Computed values

Task: estimate the LDA on r2SCAN+rVV10 geometries result for a free-standing (011) film of 8 cation layers cut from monoclinic (P21/c) HfO2 (with 1 H2O taken up on each face per 37 Å² cell) (remark: not checked against measurements).
Answer: E_rel w.r.t. monoclinic P21/c bulk and H2O(g) at 0 K 224.4 meV per cation

Q: What does PBEsol on r2SCAN+rVV10 geometries give for a free-standing (101) film of 5 cation layers cut from tetragonal (P42/nmc) ZrO2 (indexed on a 3.6 × 3.6 × 5.2 Å cell, with 6 H2O taken up on each face per 45 Å² cell) (remark: not checked against measurements)?
A: The E_rel w.r.t. monoclinic P21/c bulk and H2O(g) at 0 K is -178.2 meV per cation and the ΔE_bulk of the parent phase relative to the m-phase (P21/c) is 78.7 meV per cation.